Simulation summary

Ni2AuZn3 [P4/mmm] / r²SCAN / Ni 3d PDOS at EF (states/eV/Ni atom): 0.48 / Au 5d PDOS at EF (states/eV/Au atom): 0.11 / Zn 3d PDOS at EF (states/eV/Zn atom): 0.007
Zr4PdGa [P4/mcc] / r²SCAN / Zr 4d PDOS at EF (states/eV/Zr atom): 0.83 / Pd 4d PDOS at EF (states/eV/Pd atom): 0.14 / Ga 4s PDOS at EF (states/eV/Ga atom): 0.023 / Ga 4p PDOS at EF (states/eV/Ga atom): 0.33